Simulation summary

With HSE06, we obtain for TiSe2O5 in C2/c a computed band gap of 2.79 eV.

With r2SCAN, we obtain for Zr4AuC2Bi in P-6m2 a colour CIELAB (L*) of 76, a colour CIELAB (a*) of 1, a colour CIELAB (b*) of 10 and a colour CIELAB (C*) of 10.

With r2SCAN, we obtain for Ca4MgPd5 in P4/mmm an energy of formation of -0.64 eV per atom.

With r2SCAN, we obtain for Zr4TiBi in C2/c an electrons per atom (filled shells, Bi 6p) of 3.6 and a band centre from the Fermi level (filled shells, Bi 6p) of -3.35 eV.

With r2SCAN, we obtain for BaNi2Ga in R-3m an interband ε2 (0.5 eV) of 74, an interband ε2 (0.75 eV) of 20, an interband ε2 (1 eV) of 13, an interband ε2 (1.25 eV) of 12, an interband ε2 (1.5 eV) of 15 and an interband ε2 (2 eV) of 12.

With r²SCAN+U, we obtain for La2NiGeO6 in C2/m an energy above hull of 0.0 meV/atom and a density of 7.13 g/cm³.

Calculations on SrSi2 in P4332 with r2SCAN yield an interband ε2 (3 eV) of 23 and an interband ε2 (5 eV) of 9.0.

Calculations on K2NaAsCl6 in R-3 with r²SCAN+rVV10 yield a hole mass (in the ab plane) of 10 m_e and a hole mass (along c) of 1.9 m_e.

Calculations on the 119Sn Mössbauer resonance in Ba2CaPt4Sn3 in P-4m2 with r2SCAN yield a mean isomer shift against CaSnO3 or SnO2 of 1.74 mm/s.

With r2SCAN, we obtain for YPtSn4 in Cmcm a mean Bader basin volume (Y) of 18.0 Å³, a mean Bader basin volume (Pt) of 24.9 Å³ and a mean Bader basin volume (Sn) of 26.3 Å³.

With r2SCAN, we obtain for Ba3PbV4O14 in P-1 an electron density of states mass of 9.5 m_e, an effective density of conduction states at 300 K of 7.4e+20 per cm³, a distance to the next conduction band of 0.02 eV, a hole mass of 16 m_e, a hole density of states mass of 10 m_e and an effective density of valence states at 300 K of 8.2e+20 per cm³.

With r2SCAN, we obtain for Bi2Si2O7 in C2/m a mean Bader charge (Bi) of 2.08 e, a mean Bader charge (Si) of 3.32 e and a mean Bader charge (O) of -1.54 e.